Computed values

r²SCAN ΔSCF run on low-density a-InGaZnO4 (ρ = 4.75 g/cm³), In atom (neighbours O at 2.08, 2.09, 2.12 and 2.50 Å; H at 1.92 Å; nearest metal Ga at 3.21 Å; 1.92 Å from the defect) at an O vacancy holding one H (charge +1; as H on metal; the missing O was bonded to 3 In; nearest metals In at 2.2 Å, In at 2.2 Å, In at 3.0 Å, Zn at 3.2 Å and In at 3.7 Å) (remark: not checked against measurements; a learned potential made the glass; without the cell's charged background, about 0.2 eV higher per unit of positive charge) finished: In 3d binding energy relative to the average for indium in the defect-free film = 0.34 eV
LAK ΔSCF on r²SCAN geometries run on In-Ga-Zn oxide (amorphous, 3:2:1 metal atomic ratio), In atom (neighbours O at 2.06, 2.08, 2.18 and 2.36 Å; H at 1.73 Å; nearest metal Zn at 2.93 Å; 1.73 Å from the defect) at an O vacancy holding two H (charge 0; as two H on metals; the missing O was bonded to 2 In and 1 Zn; nearest metals In at 2.0 Å, Zn at 2.3 Å, In at 2.4 Å, Ga at 2.8 Å and Ga at 3.4 Å) (remark: not checked against measurements; a learned potential made the glass) finished: In 3d binding energy relative to the average for indium in the defect-free film = -0.13 eV
r²SCAN ΔSCF run on amorphous In2O3, In atom (neighbours O at 2.11, 2.12, 2.17, 2.20, 2.25 and 2.54 Å; nearest metal In at 3.21 Å; 2.58 Å from the defect) at interstitial H (charge +1; as a hydroxyl; nearest metals In at 2.6 Å, In at 2.6 Å, In at 2.6 Å, In at 3.1 Å and In at 3.5 Å) (remark: not checked against measurements; a learned potential made the glass; without the cell's charged background, about 0.2 eV higher per unit of positive charge) finished: In 3d binding energy relative to the average for indium in the defect-free film = 0.32 eV
LAK ΔSCF on r²SCAN geometries run on In-Ga-O in the amorphous phase (In:Ga at. ratio 3:1), In atom (neighbours O at 2.08, 2.11, 2.19, 2.23, 2.46 and 2.48 Å; nearest metal Ga at 3.17 Å; 2.74 Å from the defect) at interstitial H (charge +1; as a hydroxyl; nearest metals In at 2.7 Å, In at 2.8 Å, In at 2.8 Å, In at 3.0 Å and In at 3.0 Å) (remark: not checked against measurements; a learned potential made the glass; includes a lasting rearrangement of the glass; without the cell's charged background, about 0.2 eV higher per unit of positive charge) finished: In 3d binding energy relative to the average for indium in the defect-free film = 0.53 eV
HSE06 ΔSCF on r²SCAN geometries run on In-Ga-Zn oxide (amorphous, 3:1:1 metal atomic ratio), In atom (with a share of the trapped electrons; neighbours O at 2.16, 2.20, 2.25 and 2.27 Å; nearest metal In at 2.78 Å; 1.99 Å from the defect) at an O vacancy holding one H (charge -1; as H on metal; the missing O was bonded to 3 In; nearest metals In at 1.8 Å, In at 2.0 Å, In at 2.5 Å, Zn at 2.6 Å and In at 3.6 Å) (remark: not checked against measurements; a learned potential made the glass; metals trap two of the electrons, and in HSE06 such forms are almost never as stable as charge +1; without the cell's charged background, about 0.2 eV higher per unit of positive charge) finished: In 3d binding energy relative to the average for indium in the defect-free film = -0.32 eV
HSE06 ΔSCF run on HfO2 on In-terminated InP(001), In atom (bonded to 4 P at 2.54 to 2.55 Å; 6.5 Å into the InP from the interface) in a stack (remark: atoms' shifts narrowly missed their lab check; one small model of the interface) finished: E_B − ⟨E_B⟩ for In 3d (average taken inside the InP) = 0.00 eV
LAK ΔSCF on r²SCAN geometries run on amorphous In-Ga-Zn oxide (In:Ga:Zn = 10:1:1), In atom (with a share of the trapped electrons; neighbours O at 2.21, 2.22, 2.22 and 2.29 Å; nearest metal Zn at 3.04 Å; 1.96 Å from the defect) at an O vacancy (charge 0; the missing O was bonded to 3 In; nearest metals In at 2.0 Å, In at 2.1 Å, In at 2.3 Å, In at 2.9 Å and Zn at 3.2 Å) (remark: not checked against measurements; a learned potential made the glass; it may ionize in a larger cell) finished: In 3d binding energy relative to the average for indium in the defect-free film = -0.05 eV
LAK ΔSCF on r²SCAN geometries run on In-Ga-Zn oxide (amorphous, 4:2:3 metal atomic ratio), In atom (neighbours O at 2.06, 2.09, 2.25 and 2.49 Å; H at 1.82 Å; nearest metal Zn at 3.28 Å; 1.82 Å from the defect) at interstitial H (charge -1; as H on metal; nearest metals In at 1.8 Å, In at 2.0 Å, Ga at 2.8 Å, Zn at 3.3 Å and Zn at 3.4 Å) (remark: not checked against measurements; a learned potential made the glass; usually not the lowest form at this charge; includes a lasting rearrangement of the glass; without the cell's charged background, about 0.2 eV higher per unit of positive charge) finished: In 3d binding energy relative to the average for indium in the defect-free film = 0.23 eV
LAK ΔSCF on r²SCAN geometries run on In-Ga-Zn oxide (amorphous, 4:1:1 metal atomic ratio), In atom (neighbours O at 2.14, 2.18, 2.18, 2.24 and 2.36 Å; H at 1.89 Å; nearest metal Zn at 3.14 Å; 1.89 Å from the defect) at interstitial H (charge -1; as H on metal; nearest metals In at 1.9 Å, Zn at 2.0 Å, In at 2.0 Å, Ga at 3.2 Å and In at 3.5 Å) (remark: not checked against measurements; a learned potential made the glass; usually not the lowest form at this charge; without the cell's charged background, about 0.2 eV higher per unit of positive charge) finished: In 3d binding energy relative to the average for indium in the defect-free film = -0.15 eV
HSE06 ΔSCF on r²SCAN geometries run on In-Ga-Zn oxide (amorphous, 2:2:1 metal atomic ratio), In atom (neighbours O at 2.11, 2.12, 2.16, 2.19, 2.23 and 2.34 Å; nearest metal Ga at 3.03 Å), no defects, quench #7 (remark: not checked against measurements; a learned potential made the glass) finished: In 3d binding energy relative to the average for indium in the defect-free film = -0.20 eV
LAK ΔSCF on r²SCAN geometries run on In-Ga-Zn oxide (amorphous, 3:1:2 metal atomic ratio), In atom (neighbours O at 2.14, 2.15, 2.20, 2.25 and 2.26 Å; H at 1.78 Å; nearest metal Zn at 3.00 Å; 1.78 Å from the defect) at interstitial H (charge -1; as H on metal; nearest metals In at 1.8 Å, Ga at 2.2 Å, Zn at 2.3 Å, In at 3.1 Å and In at 3.3 Å) (remark: not checked against measurements; a learned potential made the glass; usually not the lowest form at this charge; without the cell's charged background, about 0.2 eV higher per unit of positive charge) finished: In 3d binding energy relative to the average for indium in the defect-free film = -0.46 eV
HSE06 ΔSCF on r²SCAN geometries run on In-Ga-Zn oxide (amorphous, 5:1:3 metal atomic ratio), In atom (neighbours O at 2.06, 2.15, 2.18, 2.20 and 2.23 Å; nearest metal Zn at 2.95 Å; 3.83 Å from the defect) at interstitial H (charge +1; as a hydroxyl; nearest metals Zn at 2.3 Å, In at 2.6 Å, In at 2.7 Å, In at 2.8 Å and In at 2.9 Å) (remark: not checked against measurements; a learned potential made the glass; without the cell's charged background, about 0.2 eV higher per unit of positive charge) finished: In 3d binding energy relative to the average for indium in the defect-free film = -0.15 eV